| compound | system | theory | remark | shorter of the two new Si-Ge bond distances in the product [Å] | r(Si-Ge) of the longer of the two newly formed bonds in the final state [Å] |
|---|---|---|---|---|---|
| otherwise clean Ge(001)-2×1 | reaction Si2H5* → SiH2* + SiH3* (decomposition of an adsorbed fragment; the group's SiH3 moves to a surface Ge atom that is bonded to its site, and its Si atom bonds to a surface Ge atom that is bonded to its site) at neighbouring atoms of two dimers in one row (Ge-Si2H5 and Ge-H), 2.56 nm² cell | r²SCAN+rVV10 | a state with two lone dangling bonds may have a lower, spin-polarized form | 2.41 | 2.41 |